Formula & Symmetry & Method & Lowest Γ-point phonon frequency excluding acoustic modes (imaginary reported as negative) [cm-1] & Average lattice thermal conductivity at room temperature [W m⁻¹ K⁻¹] & Average κ$_{L}$ at room temperature (isotopically pure) [W m⁻¹ K⁻¹] \\
\hline
Ga$_{2}$BaSe$_{2}$Te$_{2}$ & Cccm & PET-OMAD-S (machine-learned potential) & 29.33 & 1.221 & 1.233 \\